Simulation summary

| Crystal | Case | Functional | Remark | Computed mean energy of the minority-spin Si p level in the gap (above the valence band edge) [eV] | Computed bottom of the minority-spin Si p level in the gap (above the valence band edge) [eV] | Computed top of the minority-spin Si p level in the gap (above the valence band edge) [eV] | Filling of the minority-spin Si p level in the gap [%] | Share on Si of the minority-spin Si p level in the gap [%] |
|---|---|---|---|---|---|---|---|---|
| cubic BN (F-43m) with a 6.25% Si fraction on the N sublattice (5.3×10²¹ cm⁻³) | periodic dopant array, charge state q = 0, cell fixed to the undoped r2SCAN lattice, local symmetry -43m, no SOC | TASK on r2SCAN geometries | not checked against measurements; another form is close in energy, and other methods may prefer it; its carriers are neither clearly free nor bound; the valence band edge is ill-defined | 1.80 | 1.46 | 2.36 | 81 | 28 |